Q: What does rev-vdW-DF2//r2SCAN+rVV10 give for a neutral P atom on Ge's site in Ge(111) surface with H termination (1.25 nm² surface cell) (remark: r2SCAN+rVV10 missed its lab check)?
A: The segregation energy from the eighth atomic layer to the top atomic layer (negative if favourable) is -0.08 eV, the segregation energy from the eighth atomic layer to the second atomic layer (negative if favourable) is 0.04 eV, the segregation energy from the eighth atomic layer to the third atomic layer (negative if favourable) is 0.07 eV, the segregation energy from the eighth atomic layer to the fourth atomic layer (negative if favourable) is 0.06 eV and the segregation energy from the eighth atomic layer to the top atomic layer, with that site's H gone to the gas as ½ H2 (negative if favourable) is -0.79 eV.